{"compound": "ordered Sn0.2Si0.8C", "space_group": "P3m1", "method": "PBEsol", "energy of formation [eV/atom]": 0.0}
{"compound": "ordered IrGe0.25Si0.75", "space_group": "Pm", "method": "PBE", "energy of formation [eV/atom]": -0.6}
{"compound": "Ga4TeSe3", "space_group": "P3m1", "method": "PBEsol+D3(BJ)", "remark": "doubtful: it includes the strain energy of another functional's geometry", "energy of formation [eV/atom]": -0.4}
{"compound": "Sr3Sb4", "space_group": "Fdd2", "method": "WC", "remark": "doubtful: it includes the strain energy of another functional's geometry", "energy of formation [eV/atom]": -0.9}
{"compound": "Al3Cu", "space_group": "C2/m", "method": "LDA", "energy of formation [eV/atom]": -0.1}
{"compound": "cubic lead hafnate", "space_group": "Pm-3m", "method": "r2SCAN", "energy of formation [eV/atom]": -2.8}
{"compound": "ScY2AlN4", "space_group": "P-42m", "method": "SevenNet-l3i5+D3(BJ) (machine-learned potential)", "energy of formation [eV/atom]": -1.5}
{"compound": "LiAgO", "space_group": "I4/mmm", "system": "started as I-4m2", "method": "PBE", "energy of formation [eV/atom]": -1.0}
{"compound": "TaOS", "space_group": "Cmmm", "method": "r2SCAN", "energy of formation [eV/atom]": -1.9}
{"compound": "GaNiMnV", "space_group": "P-43m", "method": "PBE", "energy of formation [eV/atom]": -0.3}
{"compound": "MnTiS4", "space_group": "P2_1/c", "method": "SCAN", "remark": "doubtful: it includes the strain energy of another functional's geometry", "energy of formation [eV/atom]": -0.8}
{"compound": "ordered Mn3Sn0.5Ge0.5C", "space_group": "P4/mmm", "method": "LDA", "remark": "doubtful: it includes the strain energy of another functional's geometry", "energy of formation [eV/atom]": -0.1}
{"compound": "Ca2BaSb2", "space_group": "Cmc2_1", "method": "PBE", "energy of formation [eV/atom]": -1.0}
{"compound": "ScCuSi2O6", "space_group": "C2/c", "method": "PBE", "energy of formation [eV/atom]": -2.5}
{"compound": "NiIr3Si4", "space_group": "R3", "method": "LAK", "remark": "doubtful: it includes the strain energy of another functional's geometry", "energy of formation [eV/atom]": -0.5}
{"compound": "AlInO3", "space_group": "Cm", "method": "RPBE", "remark": "doubtful: it includes the strain energy of another functional's geometry", "energy of formation [eV/atom]": -1.9}